Calculated properties

At the PET-OMAD-S (machine-learned potential) level, SnCdSiGeO7 in #1 (+1.2% uniaxial strain along [010]) shows an energy relative to the unstrained cell of 0.700 meV/atom and a uniaxial stress, positive in tension of 1.501 GPa.
At the HSE06 hybrid DFT level, a two-dimensional crystal of ordered In0.5Ga0.5Se (remark: doubtful) shows an ionization energy of 6.49 eV.
At the MACE-MPA-0 (machine-learned potential) level, Sn2CuAg5 in #25 (-1.5% uniaxial strain along [100]) shows an energy relative to the unstrained cell of 0.710 meV/atom and a uniaxial stress, positive in tension of -0.833 GPa.
At the GFN1-xTB (tight binding) level, Co3RuSi8 in #12 shows a volume of 14.4 Å³/atom.
At the DFT (PBE) level, LaCu2 in P6/mmm (at 1 GPa) shows a density of states within about 0.2 eV of the Fermi level of 0.646 states/eV per atom and a mean Fermi velocity of 5.195 10⁵ m/s.
According to PET-OMAD-S (machine-learned potential), InCo2Sb in #12 (-4.5% biaxial strain in the (100) plane) has an energy relative to the unstrained cell of 46.92 meV/atom and a mean in-plane stress, positive in tension of -9.152 GPa.
At the PET-OMAD-S (machine-learned potential) level, HgMg7Se6Te2 in #38 (remark: without LO-TO splitting) shows a highest zone-center phonon frequency of 299 cm-1.
According to DFT (PBEsol), Ba2AlTaO6 in P4/mmm has a lowest optical phonon at the zone centre (negative if imaginary) of 105.7 cm⁻¹.
At the r2SCAN meta-GGA level, MoTiN2 in #194 shows a formation energy of -1.08 eV/atom.
According to vdW-DF2, Pb2ZrTiO6 (lead zirconate titanate 50/50) in #123 (remark: doubtful) has a hole mass (harmonic mean over directions) of 0.466 m_e.
According to SevenNet-0+D3(BJ) (machine-learned potential), Bi5SbSe6 in P3m1 has an elastic constant C44 of 17.77 GPa and a Poisson's ratio (Hill average) of 0.364.
According to DFT (PBE), a two-dimensional crystal of ordered Sb2S1.5Se1.5 (-1% biaxial strain in its plane) has an energy relative to the unstrained cell of 1.292 meV/atom and a mean in-plane stress, positive in tension of -0.438 N/m.